DFT results

| Compound | Space group | Case | Theory | Remark | Result |
|---|---|---|---|---|---|
| Fe3Co4Pt | Cmmm | -2.4% uniaxial strain along [001] | MACE-MPA-0 (machine-learned potential) | - | energy relative to the unstrained cell 2.068 meV/atom; uniaxial stress, positive in tension -2.067 GPa |
| Ta2W2Se5Te3 | P3m1 | -2.25% biaxial strain in the (0001) plane | PBE+D3(BJ) | - | energy relative to the unstrained cell 8.707 meV/atom; mean in-plane stress, positive in tension -3.251 GPa |
| cadmium tin oxide (CdSn2O5) | Cmcm | ε_biax = -1.5% in the (001) plane | PET-OMat-S (machine-learned potential) | - | energy relative to the unstrained cell 4.795 meV/atom; mean in-plane stress, positive in tension -3.518 GPa |
| ruthenium oxide (RuO2) | P42/mnm | ε_biax = -1.2% in the (001) plane | MACE-MPA-0 (machine-learned potential) | - | energy relative to the unstrained cell 2.308 meV/atom; mean in-plane stress, positive in tension -2.837 GPa |
| SiGeO4 | Cmmm | +3% [001] uniaxial strain | PET-OMAD-S (machine-learned potential) | - | energy relative to the unstrained cell 10.98 meV/atom; uniaxial stress, positive in tension 13.44 GPa |
| intermetallic FePt2Mn | Pmmm | -3% uniaxial deformation along [010], cell otherwise fixed | DFT-PBEsol | doubtful | energy relative to the unstrained cell 13.50 meV/atom |
| marcasite-type FeSe2 | Pnnm | +1.2% uniaxial strain along [010] | DFT-PBE | doubtful | energy relative to the unstrained cell 1.966 meV/atom; uniaxial stress, positive in tension 3.110 GPa |
| intermetallic Sc3Ta3Cd2 | P-4m2 | +2% biaxial strain in (100), no Poisson relaxation | PET-OMat-S (machine-learned potential) | - | energy relative to the unstrained cell 9.084 meV/atom; mean in-plane stress, positive in tension 3.467 GPa |
| gallium sulfide (GaS) | - | atomically thin sheet, under an in-plane biaxial strain of -1.2% | PET-OMat-S (machine-learned potential) | - | energy relative to the unstrained cell 2.550 meV/atom; mean in-plane stress, positive in tension -1.220 N/m |
| In3Ga3WO12 | R3 | -2% biaxial strain in the (0001) plane | DFT-PBE | - | energy relative to the unstrained cell 5.265 meV/atom; mean in-plane stress, positive in tension -3.442 GPa |
| TaNiAl2 | I-4m2 | +3% uniaxial strain along [110] | EAM (force field) | doubtful: it relaxed to a cell whose proportions differ from the given one's by over 8% | energy relative to the unstrained cell 2.671 meV/atom; uniaxial stress, positive in tension 1.784 GPa |
| In4P3As | Amm2 | +1% [001] uniaxial strain | GFN1-xTB (tight binding) | - | energy relative to the unstrained cell 0.372 meV/atom; uniaxial stress, positive in tension 0.422 GPa |
| lithium bismuth titanium oxide (LiBiTi2O6) | R3 | +2% biaxial strain in (0001), no Poisson relaxation | DFT-r2SCAN | - | energy relative to the unstrained cell 8.162 meV/atom; mean in-plane stress, positive in tension 5.453 GPa |
| palladium nickel silicide (PdNi3Si4) | Pm | ε_biax = -0.75% in the (001) plane | PET-OMat-S (machine-learned potential) | - | energy relative to the unstrained cell 1.076 meV/atom; mean in-plane stress, positive in tension -1.766 GPa |
| zinc-blende GaN | F-43m | ε_biax = +2.4% in the (001) plane | DFT-PBEsol | - | energy relative to the unstrained cell 9.848 meV/atom; mean in-plane stress, positive in tension 5.714 GPa |
| barium strontium silicide (BaSrSi4) | I-4m2 | ε_biax = -1.5% in the (001) plane | PET-OMAD-S (machine-learned potential) | - | energy relative to the unstrained cell 3.496 meV/atom; mean in-plane stress, positive in tension -1.655 GPa |
| CoNiB2 | P21/m | -2.4% uniaxial strain along [001], other dimensions held | PET-OMAD-S (machine-learned potential) | - | energy relative to the unstrained cell 6.495 meV/atom; uniaxial stress, positive in tension -11.75 GPa |
| Ti3Co3GeSi2 | P-62m | +1% [1-100] uniaxial strain | MACE-MPA-0 (machine-learned potential) | - | energy relative to the unstrained cell 0.642 meV/atom; uniaxial stress, positive in tension 1.538 GPa |
| Cd2ZnS2Se | P3m1 | under +4.5% shear between [0001] and [1-100] | DFT-PBE | - | energy relative to the unstrained cell 2.664 meV/atom; shear stress 0.745 GPa |
| lanthanum yttrium lutetium oxide (La2YLuO6) | Pm | -3% uniaxial deformation along [001], cell otherwise fixed | DFT-PBE | - | energy relative to the unstrained cell 10.14 meV/atom; uniaxial stress, positive in tension -7.062 GPa |
| cadmium zinc selenide (CdZnSe2) | P3m1 | ε_biax = +1% in the (0001) plane | DFT-PBE | - | energy relative to the unstrained cell 1.326 meV/atom; mean in-plane stress, positive in tension 0.876 GPa |
| SnSiO4 | P21 | under +3.6% shear between [100] and [010] | rigid-ion Morse (force field) | doubtful: it relaxed to a cell whose proportions differ from the given one's by over 8% | energy relative to the unstrained cell 1.708 meV/atom; shear stress 1.041 GPa |
| ruthenium cobalt platinum silicide (RuCoPtSi6) | P3m1 | under +2.25% shear between [1-100] and [0001] | PET-MAD-S 1.6 (machine-learned potential) | - | energy relative to the unstrained cell 1.117 meV/atom; shear stress 1.163 GPa |
| CrCdSTe | P3m1 | +1% [1-100] uniaxial strain | PET-OMat-S (machine-learned potential) | - | energy relative to the unstrained cell 0.272 meV/atom; uniaxial stress, positive in tension 0.425 GPa |
| barium strontium hafnium oxide (BaSrHf2O6) | P4/mmm | under +3.6% shear between [110] and [001] | DFT-PBEsol | - | energy relative to the unstrained cell 4.912 meV/atom; shear stress 3.128 GPa |
| Mn2FeNi | P4/mmm | -0.75% biaxial strain in the (100) plane | MEAM (force field) | - | energy relative to the unstrained cell -0.235 meV/atom; mean in-plane stress, positive in tension 0.562 GPa |
| SiO2 | P6222 | +2% biaxial strain in (10-10), no Poisson relaxation | MACE-MPA-0 (machine-learned potential) | - | energy relative to the unstrained cell 10.94 meV/atom; mean in-plane stress, positive in tension 6.057 GPa |
| Sr2HfRuO6 | P4/mmm | +3% biaxial strain in the (110) plane | SevenNet-l3i5 (machine-learned potential) | - | energy relative to the unstrained cell 25.31 meV/atom; mean in-plane stress, positive in tension 9.764 GPa |
| GaB5N5P | P3m1 | ε_biax = +2.4% in the (0001) plane | PET-OMat-S (machine-learned potential) | - | energy relative to the unstrained cell 14.31 meV/atom; mean in-plane stress, positive in tension 11.75 GPa |
| Ga3AlAs4 | Pmm2 | +1% uniaxial strain along [100] | PET-OMAD-S (machine-learned potential) | - | energy relative to the unstrained cell 0.619 meV/atom; uniaxial stress, positive in tension 0.912 GPa |
| lead tin phosphide (PbSnP2) | R3m | ε_biax = +1.5% in the (0001) plane | r2SCAN+D3(BJ) | - | energy relative to the unstrained cell 3.929 meV/atom; mean in-plane stress, positive in tension 1.337 GPa |
| LaNbO4 | I41/a | +3% shear strain between [110] and [001] | CHGNet 0.3.0 (machine-learned potential) | - | energy relative to the unstrained cell 0.175 meV/atom; shear stress 0.378 GPa |